Computed values

Au₂GeInNi₂Pd₂ in #156, pressure: 6 GPa by DFT (LDA) (remark: doubtful) → DOS near EF (about ±0.4 eV) 0.750 states/eV per atom
zinc-blende cadmium(II) telluride by AM05 → calculated band-gap energy 0.72 eV; vs expt.: band gap = 1.45 eV (cubic)